Computed values

1. BaVNiAs2 in I-4m2, using the BaVNiP2 cell parameters: DFT-PBEsol electronic density of states near the Fermi level (within about 0.2 eV) 0.539 states/eV per atom, spin polarization near EF 61.01 %, highest spin magnetic moment among all atomic sites 0.962 Bohr magnetons
2. NiPdAg2O4 in P2/m, (001)-plane biaxial strain: +1%: PBE0 calculated band gap 2.36 eV
3. GaSbTa2O8 in P2: MACE-MPA-0 (machine-learned potential) formation energy -2.43 eV per atom
4. ZrNi6Al in P4/mmm, pressurized to 4 GPa: DFT-r2SCAN average volume per atom 11.6 Å^3/atom
5. ScLaPt2Al2 in P-3m1: DFT-r2SCAN average volume per atom 20.3 Å^3/atom
6. tin diselenide (SnSe2) in R-3m: DFT (LDA) (remark: without LO-TO splitting) maximum zone-center phonon frequency (no LO-TO splitting) 244 1/cm
7. Ag2HgZrS2TeSe in P1: TPSSh calculated Eg (direct) 1.182 eV
8. Al4PAs3 in R3m, at 2 GPa: DFT-HSE06 calculated Eg (direct) 2.980 eV
9. CsCa4As3 in P4/mmm: M08-HX calculated band gap 3.02 eV
10. HfZr2 in P6/mmm, (0001)-plane biaxial strain: -1%: DFT-HSE06 lowest optical phonon frequency at Γ (imaginary shown as negative) 113.2 1/cm
11. Ti2MoCu in P4/mmm, using the Ti2MoAl cell parameters: DFT-r2SCAN electrical resistivity at 300 K 37.6 micro-ohm cm
12. WNi4 in I4/m: SCAN calculated band gap 0.00 eV
13. K2SeSO5 in P1: MACE-MPA-0 (machine-learned potential) VRH shear modulus G 5.57 GPa, VRH Young's modulus 14.51 GPa, isotropic Poisson ratio (VRH) 0.303, speed of sound (longitudinal, polycrystalline) 2.893 km s⁻¹, transverse elastic wave velocity in the polycrystal 1.539 km s⁻¹, Debye temperature derived from elastic moduli 185.2 K
14. NbSn3S8 in P-3m1: BEEF-vdW formation energy -0.54 eV per atom
15. MgNiTh2N4 in Pmm2, applied [001]–[100] shear of +4.5%: mTASK electronic density of states near the Fermi level (within about 0.2 eV) 0.144 states/eV per atom
16. Ba2LaLuPd4P4 in C2/m: r2SCAN-L (remark: doubtful: it includes the strain energy of another functional's geometry) formation energy -1.16 eV per atom
17. MgHfSiO5 in Cc, pressurized to 4 GPa: DFT-r2SCAN longest Mg–neighbour distance in the first coordination sphere 2.131 Å, volumetric change -3.242 %
18. Cr4Ru in I4/m, biaxially strained by +2% in the (001) plane, cell otherwise fixed: DFT-PBEsol lowest optical phonon frequency at Γ (imaginary shown as negative) 141.9 1/cm
19. Sn4Si3C in P3m1, (0001)-plane biaxial strain: +1.5%: GAM average volume per atom 25.9 Å^3/atom
20. MgZn2S3 in P-4m2: GW (G0W0 from r2SCAN) calculated Eg (direct) 3.976 eV
21. SrY2Te4 in P2/m: DFT-PBEsol hole effective mass (harmonic mean over directions) 0.300 mₑ, VRH shear modulus G 20.57 GPa, VRH Young's modulus 51.04 GPa, isotropic Poisson ratio (VRH) 0.241, speed of sound (longitudinal, polycrystalline) 3.403 km s⁻¹, transverse elastic wave velocity in the polycrystal 1.989 km s⁻¹
22. Rb2AsOF5 in I4mm, (110)-plane biaxial strain: +0.5%: DFT-r2SCAN (remark: without LO-TO splitting) maximum zone-center phonon frequency (no LO-TO splitting) 873 1/cm
23. AuCd5 in P-62m: DFT-HSE06 (remark: doubtful: it includes the strain energy of another functional's geometry) formation energy -0.09 eV per atom
24. Hf2ZnGa in Amm2: PET-OMat-S (machine-learned potential) K0 114 GPa
25. Sc2RuPd in P4/mmm: DFT-PBEsol lowest optical phonon frequency at Γ (imaginary shown as negative) 130.5 1/cm, phonon-induced electrical resistivity parallel to the basal plane at 300 K 7.604 micro-ohm cm, ρph(300 K) along c 3.951 micro-ohm cm, e-ph coupling constant 0.086, electronic mean free path at T = 300 K 36.47 nm
26. Cs3KAu2P2 in Pm: DFT-HSE06 calculated band gap 1.40 eV
27. GdScO2 in R-3m, pressurized to 12 GPa: DFT-PBEsol magnetic moment 1.75 μB per atom
28. ScPtP in P-6m2: mBEEF formation energy -1.32 eV per atom
29. Co2Al3 in P-3m1: MACE-MPA-0 (machine-learned potential) elastic stiffness constant C44 78.12 GPa, isotropic Poisson ratio (VRH) 0.260, speed of sound (longitudinal, polycrystalline) 7.048 km s⁻¹, transverse elastic wave velocity in the polycrystal 4.014 km s⁻¹, Debye temperature derived from elastic moduli 555.3 K
30. Li3Tl in Fm-3m, at 3 GPa: DFT-HSE06 calculated band gap 0.00 eV
31. MgAu2ZnAl in P3m1: LAK electronic density of states near the Fermi level (within about 0.2 eV) 0.226 states/eV per atom
32. Mg4ZnGa in P4/mmm: SevenNet-0 (machine-learned potential) average volume per atom 20.1 Å^3/atom